Simulation summary

With r2SCAN meta-GGA, we obtain for an O atom (bonded to 1 In and 3 Ga; 2.94 Å from the defect) at interstitial H (charge -1; as H on metal; nearest metals Ga at 1.7 Å, In at 2.3 Å, Ga at 2.5 Å, Ga at 2.6 Å and Zn at 3.1 Å) in a-InGaZnO₄ obtained at a quenching rate of 270 K ps⁻¹ (remark: not checked against measurements; a learned potential made the glass; usually not the lowest form at this charge; without the cell's charged background, about 0.2 eV higher per unit of positive charge; with the core hole its sign may differ) an initial-state O 1s binding-energy shift (relative to its element's mean in the defect-free film) of 0.28 eV and an initial-state O 1s binding-energy shift (relative to the same atom without the defect) of -0.03 eV.